When a Si atom (bonded to 4 O at 1.60 to 1.65 Å; 4.8 Å from the defect's centre; 3.0 Å into the amorphous SiO2 from the interface) at interstitial H (charge +1; 4.8 Å into the amorphous SiO2 from the interface) in a stack of SiO2 on Si(001) (model 3) is calculated with HSE06 ΔSCF (remark: atoms' shifts narrowly missed their lab check; one small model of the interface; the frozen core made Si's shifts 12% too large in test molecules), the defect-induced shift in the Si 2p binding energy of the same atom is 0.72 eV.